Calculated properties

hybrid DFT (HSE06) predicts that a Ca dopant on an Y site in orthorhombic LaYO3 (Pnma, #62) (sublattice concentration 1/8) (remark: doubtful: the run may have ended in a false, metastable or unconverged electronic or spin state) has a largest spin moment on one atom of 0.128 μB.

DFT (PBEsol) gives Ba2UCoO6 (Fm-3m, #225) a largest spin moment on one atom of 2.406 μB.